DFT results

Compound  Space group  Case  Method  Remark  Result
rhombohedral lanthanum aluminium oxide  -  Al vacancy defect (VAl), μ_tot(q = 0) = 1 μB, μ_tot(q = -1) = 0 μB  r²SCAN  the same atoms are lower as another defect; one charge is never the lowest (negative U); the spin is unsure; from an extrapolated curve; such values missed their lab check  reorganization energy in charge state 0, from the optimized geometry of charge state -1 0.96 eV; electron–phonon coupling strength (Huang–Rhys factor) in charge state 0, from the geometry of charge state -1 38
aluminium nitride  -  Al-site Li (LiAl), μ_tot(q = -1) = 1 μB, μ_tot(q = -2) = 0 μB  r²SCAN  such values missed their lab check  reorganization energy in charge state -1, from the optimized geometry of charge state -2 0.51 eV; electron–phonon coupling strength (Huang–Rhys factor) in charge state -1, from the geometry of charge state -2 7.4; 1D effective phonon energy ħΩ, charge -1, -1/-2 CCD 55 meV; reorganization energy in charge state -2, from the optimized geometry of charge state -1 0.73 eV; electron–phonon coupling strength (Huang–Rhys factor) in charge state -2, from the geometry of charge state -1 9.4; 1D effective phonon energy ħΩ, charge -2, -1/-2 CCD 69 meV
alpha-Al2O3  R-3c  N on O's site next to a vacancy of O, net spin 1 μB at charge +2 and 0 μB at charge +1, in a metastable form at charge +2  HISS  such values missed their lab check  reorganization energy in charge state +2, from the optimized geometry of charge state +1 1.62 eV; electron–phonon coupling strength (Huang–Rhys factor) in charge state +2, from the geometry of charge state +1 24; 1D effective phonon energy ħΩ, charge +2, +2/+1 CCD 59 meV; reorganization energy in charge state +1, from the optimized geometry of charge state +2 1.68 eV; electron–phonon coupling strength (Huang–Rhys factor) in charge state +1, from the geometry of charge state +2 24; 1D effective phonon energy ħΩ, charge +1, +2/+1 CCD 64 meV
cubic Y2O3  Ia-3  Sc on Y's site, on the Y site with 6 O neighbours at a mean 2.28 Å, net spin 0 μB at charge 0 and 1 μB at charge -1  HSE06  from an extrapolated curve; such values missed their lab check  reorganization energy in charge state -1, from the optimized geometry of charge state 0 1.31 eV; electron–phonon coupling strength (Huang–Rhys factor) in charge state -1, from the geometry of charge state 0 35
cubic BAs  F-43m  Mn on B's site, net spin 4 μB at charge 0 and 5 μB at charge -1  DD-r2SCAN  such values missed their lab check  reorganization energy in charge state 0, from the optimized geometry of charge state -1 0.09 eV; electron–phonon coupling strength (Huang–Rhys factor) in charge state 0, from the geometry of charge state -1 4.1; 1D effective phonon energy ħΩ, charge 0, 0/-1 CCD 21 meV; reorganization energy in charge state -1, from the optimized geometry of charge state 0 0.09 eV; electron–phonon coupling strength (Huang–Rhys factor) in charge state -1, from the geometry of charge state 0 4.3; 1D effective phonon energy ħΩ, charge -1, 0/-1 CCD 22 meV
monoclinic gallium sesquioxide  -  vacancy-S pair (VGa–SO), mean bond lengths 1.84 Å to the 4 O neighbours of the Ga site and 1.87 Å to the 3 Ga neighbours of the O site, net magnetization 1 μB at charge +2 and 0 μB at charge +1, metastable configuration of charge +1  DD-r2SCAN  it has rearranged away from the named sites; one charge is never the lowest (negative U); the same atoms are lower as another defect; such values missed their lab check  reorganization energy in charge state +2, from the optimized geometry of charge state +1 1.72 eV; electron–phonon coupling strength (Huang–Rhys factor) in charge state +2, from the geometry of charge state +1 63; 1D effective phonon energy ħΩ, charge +2, +2/+1 CCD 24 meV; reorganization energy in charge state +1, from the optimized geometry of charge state +2 1.55 eV; electron–phonon coupling strength (Huang–Rhys factor) in charge state +1, from the geometry of charge state +2 49; 1D effective phonon energy ħΩ, charge +1, +2/+1 CCD 28 meV
gallium monophosphide  -  Ga-site Ag (AgGa), μ_tot(q = 0) = 2 μB, μ_tot(q = -1) = 1 μB  HSE06  the spin is unsure; such values missed their lab check  reorganization energy in charge state 0, from the optimized geometry of charge state -1 0.12 eV; electron–phonon coupling strength (Huang–Rhys factor) in charge state 0, from the geometry of charge state -1 6.7; 1D effective phonon energy ħΩ, charge 0, 0/-1 CCD 16 meV; reorganization energy in charge state -1, from the optimized geometry of charge state 0 0.13 eV; electron–phonon coupling strength (Huang–Rhys factor) in charge state -1, from the geometry of charge state 0 6.9; 1D effective phonon energy ħΩ, charge -1, 0/-1 CCD 17 meV
β-Si3N4  P63/m  C on Si's site next to a vacancy of N, on the N site with 3 Si neighbours at a mean 1.73 Å, net spin 0 μB at charge +3 and 1 μB at charge +2  HSE06  one charge is never the lowest (negative U); such values missed their lab check  reorganization energy in charge state +3, from the optimized geometry of charge state +2 1.97 eV; electron–phonon coupling strength (Huang–Rhys factor) in charge state +3, from the geometry of charge state +2 65; 1D effective phonon energy ħΩ, charge +3, +3/+2 CCD 28 meV; reorganization energy in charge state +2, from the optimized geometry of charge state +3 1.92 eV; electron–phonon coupling strength (Huang–Rhys factor) in charge state +2, from the geometry of charge state +3 48; 1D effective phonon energy ħΩ, charge +2, +3/+2 CCD 37 meV
A-type lanthanum sesquioxide  -  native O interstitial (O_i), total spin moment of 0 μB in the +2 charge state and 1 μB in the +1 charge state, with a metastable structure in the +1 charge state  HSE06  one charge is never the lowest (negative U); from an extrapolated curve; such values missed their lab check  reorganization energy in charge state +2, from the optimized geometry of charge state +1 2.52 eV; electron–phonon coupling strength (Huang–Rhys factor) in charge state +2, from the geometry of charge state +1 40; reorganization energy in charge state +1, from the optimized geometry of charge state +2 4.16 eV; electron–phonon coupling strength (Huang–Rhys factor) in charge state +1, from the geometry of charge state +2 170
4H-carborundum  -  Cl-Be pair (ClC–BeSi), hexagonal C site plus cubic (k) Si site, M(q = 0) = 1 μ_B, M(q = -1) = 0 μ_B  r²SCAN  depends on the cell's size; such values missed their lab check  reorganization energy in charge state 0, from the optimized geometry of charge state -1 0.51 eV; electron–phonon coupling strength (Huang–Rhys factor) in charge state 0, from the geometry of charge state -1 8.2; 1D effective phonon energy ħΩ, charge 0, 0/-1 CCD 56 meV; reorganization energy in charge state -1, from the optimized geometry of charge state 0 0.37 eV; electron–phonon coupling strength (Huang–Rhys factor) in charge state -1, from the geometry of charge state 0 5.7; 1D effective phonon energy ħΩ, charge -1, 0/-1 CCD 56 meV
monoclinic ZrO2  P21/c  Se on O's site, on the O site with 3 Zr neighbours at a mean 2.09 Å, net spin 0 μB at charge 0 and 1 μB at charge -1  DD-r2SCAN  from an extrapolated curve; such values missed their lab check  reorganization energy in charge state -1, from the optimized geometry of charge state 0 0.64 eV; electron–phonon coupling strength (Huang–Rhys factor) in charge state -1, from the geometry of charge state 0 14
hafnium zirconate  Pc, no. 7  N at an interstitial site (N_i), total spin moment of 0 μB in the +3 charge state and 1 μB in the +2 charge state, with a metastable structure in the +3 charge state  DD-r2SCAN  such values missed their lab check  reorganization energy in charge state +3, from the optimized geometry of charge state +2 1.47 eV; electron–phonon coupling strength (Huang–Rhys factor) in charge state +3, from the geometry of charge state +2 37; 1D effective phonon energy ħΩ, charge +3, +3/+2 CCD 36 meV; reorganization energy in charge state +2, from the optimized geometry of charge state +3 1.46 eV; electron–phonon coupling strength (Huang–Rhys factor) in charge state +2, from the geometry of charge state +3 32; 1D effective phonon energy ħΩ, charge +2, +3/+2 CCD 41 meV
gallium monoarsenide  -  Ga-site Pd (PdGa), μ_tot(q = -1) = 2 μB, μ_tot(q = -2) = 1 μB  r²SCAN  the spin is unsure; such values missed their lab check  reorganization energy in charge state -1, from the optimized geometry of charge state -2 0.14 eV; electron–phonon coupling strength (Huang–Rhys factor) in charge state -1, from the geometry of charge state -2 11; 1D effective phonon energy ħΩ, charge -1, -1/-2 CCD 12 meV; reorganization energy in charge state -2, from the optimized geometry of charge state -1 0.13 eV; electron–phonon coupling strength (Huang–Rhys factor) in charge state -2, from the geometry of charge state -1 11; 1D effective phonon energy ħΩ, charge -2, -1/-2 CCD 11 meV
h-boron nitride  P6_3/mmc, no. 194  N-site O (ON), μ_tot(q = +1) = 0 μB, μ_tot(q = 0) = 1 μB  HSE06  such values missed their lab check  reorganization energy in charge state +1, from the optimized geometry of charge state 0 1.52 eV; electron–phonon coupling strength (Huang–Rhys factor) in charge state +1, from the geometry of charge state 0 27; 1D effective phonon energy ħΩ, charge +1, +1/0 CCD 54 meV; 1D effective phonon energy ħΩ, charge 0, +1/0 CCD 50 meV; spectral width of the emission at T = 0 K (h⁺ capture, initial q = 0) 0.77 eV
argutite (germanium(IV) oxide)  -  Ge-site Mo (MoGe), μ_tot(q = +1) = 1 μB, μ_tot(q = 0) = 2 μB  DD-r2SCAN  such values missed their lab check  reorganization energy in charge state +1, from the optimized geometry of charge state 0 0.89 eV; electron–phonon coupling strength (Huang–Rhys factor) in charge state +1, from the geometry of charge state 0 11; 1D effective phonon energy ħΩ, charge +1, +1/0 CCD 80 meV; reorganization energy in charge state 0, from the optimized geometry of charge state +1 0.90 eV; electron–phonon coupling strength (Huang–Rhys factor) in charge state 0, from the geometry of charge state +1 11; 1D effective phonon energy ħΩ, charge 0, +1/0 CCD 80 meV
bixbyite In2O3  Ia-3  Ru on In's site, on the In site with 6 O neighbours at a mean 2.18 Å, net spin 2 μB at charge +1 and 1 μB at charge 0  r²SCAN  one charge would lose its carrier to a band; such values missed their lab check  reorganization energy in charge state +1, from the optimized geometry of charge state 0 0.60 eV; electron–phonon coupling strength (Huang–Rhys factor) in charge state +1, from the geometry of charge state 0 11; 1D effective phonon energy ħΩ, charge +1, +1/0 CCD 46 meV; 1D effective phonon energy ħΩ, charge 0, +1/0 CCD 43 meV